Simulation summary

Crystal, Symmetry, System, Functional, Remark, Energy of substitution [eV]
Ba2VN3, Cmcm, "C substituting for N (6-fold site), 1 in 18", HSE06, doubtful: it includes the strain energy of another functional's geometry, 3.2
MgAg2SiS4, "I-42m, #121", "substitutional bismuth impurity at the silicon site (Bi_Si), 1 out of 4", rSCAN, doubtful: it includes the strain energy of another functional's geometry, 2.7
Sr2SnO4 (distrontium stannate), "P42/ncm, #138", "substitutional hydrogen impurity at the oxygen site (H_O) (site 3 of 3), 1 out of 16", PBEsol+D3(BJ), doubtful: it includes the strain energy of another functional's geometry, 4.8
Pb2AlTaO6, "R-3, #148", "substitutional silicon impurity at the aluminum site (Si_Al), 1 out of 4", GAM, -, 2.8
YScInN3, "P2/m, #10", "substitutional phosphorus impurity at the nitrogen site (P_N) (next to 3 In, 1 Sc and 2 Y), 1 out of 12", HSE06, -, 1.8
CsCl-type ruthenium monosilicide, -, "substitutional gold impurity at the silicon site (Au_Si), 1 out of 16", r²SCAN, doubtful, 2.9
RuIr7, Fm-3m, "Mn substituting for Ir (next to 12 Ir), 1 in 28", r²SCAN, -, -0.9
CaYPt2, "Fm-3m, #225", "substitutional gold impurity at the platinum site (Au_Pt), 1 out of 16", r²SCAN, doubtful, 0.6
Mo6BiSe8, R-3, "Br substituting for Se (4-fold site), 1 in 16", LDA, doubtful: it includes the strain energy of another functional's geometry, 0.1
cubic trihafnium tetranitride, "I-43d, #220", "substitutional magnesium impurity at the hafnium site (Mg_Hf), 1 out of 24", HSE06, doubtful: it includes the strain energy of another functional's geometry, 5.7
cubic monocalcium silicate perovskite, -, "substitutional tantalum impurity at the calcium site (Ta_Ca), 1 out of 8", rVV10, doubtful: it includes the strain energy of another functional's geometry, 9.6
MgV2O4, R3m, "Al substituting for Mg (4-fold site), 1 in 4", mBEEF, doubtful: it includes the strain energy of another functional's geometry, 0.8
CuGaO2 (copper(I) gallium oxide), "Pna21, #33", "substitutional sulfur impurity at the oxygen site (S_O) (site 2 of 2), 1 out of 16", SCAN+rVV10, doubtful: it includes the strain energy of another functional's geometry, 1.8
Pd2AuSe3, "P-3m1, #164", "substitutional antimony impurity at the gold site (Sb_Au), 1 out of 6", rev-vdW-DF2, doubtful: it includes the strain energy of another functional's geometry, -0.9
ordered Sn0.0625Ge0.75Si0.1875, "P3m1, #156", "substitutional aluminum impurity at the silicon site (Al_Si) (site 2 of 3), 1 out of 9", r²SCAN, -, 0.1
IrGa4Al, I4/mcm, "Sn substituting for Ga, 1 in 16", SOGGA, -, 0.0
KZrSe2F, "P21/m, #11", "substitutional sulfur impurity at the selenium site (S_Se) (5-fold site), 1 out of 16", LDA, doubtful: it includes the strain energy of another functional's geometry, -0.6
Ti5CuSb2, C2/c, "Fe substituting for Cu, 1 in 4", r²SCAN, -, 0.4
GaAl5As5Sb, "Pm, #6", "substitutional tin impurity at the arsenic site (Sn_As) (site 5 of 5), 1 out of 20", LDA, doubtful: it includes the strain energy of another functional's geometry, 2.1
MnIr2Co, "P4/mmm, #123", "substitutional chromium impurity at the manganese site (Cr_Mn), 1 out of 8", r²SCAN, "doubtful: the cells may be in different spin or electronic states, so their differences needn't come from the stated change", 0.7
Hg2Zn5Se2Te5, "P1, #1", "substitutional bismuth impurity at the mercury site (Bi_Hg) (next to 4 Te), 1 out of 4", r²SCAN, -, 1.5
Ba3In2O6, I4/mmm, "Lu substituting for Ba (8-fold site), 1 in 9", HSE06, doubtful: it includes the strain energy of another functional's geometry, -1.0
MgMo3S4, "P-1, #2", "substitutional selenium impurity at the sulfur site (Se_S) (site 3 of 4), 1 out of 16", PET-OMat-S (machine-learned potential), -, 0.4
Hf5Si3, P63/mcm, "Sb substituting for Si, 1 in 12", r²SCAN, -, 0.9